Ru(0001)-p(2×2)-O (θ = 1/4, hcp sites), surface O atom (bonded to Ru, and to Si of the adsorbate; 0.8 Å above the adsorbate-free surface's top heavy atom) beside reacted SiH2(NMe2)2 (split into C4H12N2Si (on O and Ru) and 2 × H (on Ru)), areal coverage of 0.99 per square nanometer / r2SCAN ΔSCF on r2SCAN+rVV10 geometries (remark: its lab check passed, but had no case like this; other products may be lower) / BE(O 1s) relative to the Fermi edge with single-line experimental calibration: 529.28 eV
rock-salt MgO with 12 Be for Mg in 16 formula units, lowest arrangement found, stress-free, space group I4132, pseudocubic axes a ≤ b ≤ c / PBEsol on r2SCAN+rVV10 geometries (remark: not checked against measurements; the rock-salt cell is probably only metastable; the structure is a saddle, not a minimum) / site-averaged aa component of the Be Born effective charge tensor: 2.21 e / avg. Be Born effective charge (BEC, bb component): 2.21 e / mean cc component of the Born effective charge tensor of Be: 2.21 e / site-averaged aa component of the Mg Born effective charge tensor: 1.97 e / avg. Mg Born effective charge (BEC, bb component): 1.97 e / mean cc component of the Born effective charge tensor of Mg: 1.97 e